Calculated properties

Ge₂N₄Si [P2₁/m], (010) surface plane, 7.6 Å slab
functional: HSE06@PBE
ionization potential: 6.72 eV

beta-N₄Si₃ [P6₃/m], (0001) surface plane, 7.3 Å slab
functional: r²SCAN
ionization potential: 6.01 eV